Calculated properties

At the r2SCAN+rVV10 level, Tl2WO3(TeO3) in R3m shows a calculated band-gap energy of 2.65 eV.

According to r2SCAN with spin-orbit coupling, CaHgPb in P63mc has an energy gap at the r²SCAN level with spin–orbit interaction of 0.00 eV and a topological gap Δ_topo at the r2SCAN level of 0.00 eV.

According to DFT (r2SCAN), Bi2Ta3S6 in P-62m has a mass per unit volume of 7.67 g/cm^3, an energy above the convex hull of competing phases of -40 meV atom⁻¹, a crystal binding energy relative to isolated atoms of 5.22 eV per atom and a density of states at the Fermi energy of 0.30 per eV per atom.

At the rev-vdW-DF2 level, BaPd3Te2 in P321 shows a calculated band-gap energy of 0.00 eV.